Computed values

Ni2Mn3O8 [P63mc], temperature: 300 by Boltzmann equation in r2SCAN+U+rVV10 (remark: without scattering by spins) -> orientation-averaged phonon thermal conductivity at 300 K calculated with vdW-corrected r²SCAN+U 10.23 W/m·K, lattice thermal conductivity along the least conductive direction at 300 K (BTE, r2SCAN+U) 5.26 W/m·K, lattice thermal conductivity anisotropy κ_max/κ_min at 300 K (r2SCAN+U, BTE) 2.42
K3MnO3 [P21/c] by r2SCAN meta-GGA (remark: without scattering by spins) -> r2SCAN phonon thermal conductivity in the a direction at 300 K from Boltzmann transport theory 1.55 W/m·K, BTE-calculated b-direction phonon thermal conductivity κph at 300 K in r2SCAN 1.38 W/m·K, lattice thermal conductivity κL in the c direction at 300 K from the phonon BTE with the r2SCAN functional 1.87 W/m·K, r2SCAN-BTE orientationally averaged lattice thermal conductivity at 300 K in the isotopically pure limit 1.63 W/m·K, r2SCAN-BTE phonon thermal conductivity at 300 K, maximised over all directions 2.14 W/m·K